a t-HfO2 (101) slab in vacuum (P42/nmc, 6 cation layers) (indexed on a 3.6 × 3.6 × 5.2 Å cell, bare, doped with 1 La for Hf and 1 interstitial H per 45 Å² cell, dopants in the middle layers) was studied in r2SCAN on r2SCAN+rVV10 geometries (remark: not checked against measurements; the doped film is only metastable), where its E_sol (from H2O and hexagonal La2O3, releasing m-HfO2) equals 0.623 eV per La and its absolute value of the change in the vacuum potential jump on dopant incorporation equals 0.21 eV.
a t-Hf0.5Zr0.5O2 (101) slab in vacuum (P42/nmc, 6 cation layers) (indexed on a 3.6 × 3.6 × 5.2 Å cell, Hf and Zr in alternate planes, bare, doped with 2 La for Hf and 1 O vacancy per 45 Å² cell, dopants in the middle layers) was studied in r2SCAN on r2SCAN+rVV10 geometries (remark: not checked against measurements; includes the doped film's leaving its phase), where its solution energy (hexagonal La2O3 consumed, monoclinic HfO2 formed) equals -0.436 eV per La and its absolute value of the change in the vacuum potential jump on dopant incorporation equals 0.48 eV.